DFT results

r²SCAN+U+rVV10 run on rubidium iron molybdate (RbFeMo2O8) (space group P-3, No. 147), (0001) surface (remark: may be polar) finished: γ_surf = 0.83 J/m²
band alignment (HSE06, as a correction to r²SCAN+U+rVV10) run on lithium nickel oxide Li2NiO3 (space group C2/m, No. 12), (001) surface (remark: about 2.6 eV more on a face of like energy) finished: HSE06 hole injection barrier from InP at the lowest-energy surface = -1.04 eV
RPBE run on dicobalt germanide (Co2Ge) (space group Pnma, No. 62), (210) surface finished: energy of oxygen adsorption with the revised Perdew–Burke–Ernzerhof (RPBE) functional = 0.03 eV, energy of carbon adsorption with the revised Perdew–Burke–Ernzerhof (RPBE) functional = 1.89 eV, ΔE_C* − ΔE_O* (RPBE) = 1.863 eV
r2SCAN run on barium gallium chromium sulfide Ba17GaCr12S36 (space group P1, No. 1), (1-20) surface (remark: may be polar) finished: γ_surf = 0.59 J/m²
r2SCAN run on intermetallic Nb2W3 (105) (space group I4/mmm, No. 139) finished: workfunction = 4.68 eV
r2SCAN run on intermetallic Ta2Mn (001) (space group I4/mmm, No. 139), nonmagnetic calculation finished: γ_surf = 3.35 J/m²
r²SCAN+U run on Pb2Bi2NiTi3O12 (space group P1, No. 1) finished: maximum local magnetic moment = 1.67 Bohr magnetons, magnetisation μ_0M = 0.00 T, energy by which FM order is favored over the best competing order = -2 meV per magnetic atom
r²SCAN+D4 run on tantalum molybdenum sulfide TaMoS4 (space group Pm, No. 6), (10-2) surface finished: γ_surf = 0.77 J/m²
r²SCAN+D4 run on Pt3TiC32S16F48 (space group P-1) finished: net spin moment = 0.00 Bohr magnetons per atom
r2SCAN run on palladium platinum silicide PdPt15Si24 (space group P3m1, No. 156), single palladium impurity atom finished: solution energy E_sol of the solute = -0.70 eV, dopant solution enthalpy ΔH_sol at the solid solubility limit = 0.39 eV, solute misfit volume ΔV = -0.2 Å³, binding energy E_bind between a dopant atom and a vacancy = 0.07 eV
r2SCAN run on intermetallic Mn3Ir (space group P63/mmc, No. 194) finished: average energy of a set of vacancies = 1.72 eV
r2SCAN run on intermetallic Ca12Pd6ZnIn48 (space group Cmmm, No. 65), nonmagnetic calculation finished: average volume per atom = 24.3 Å³ per atom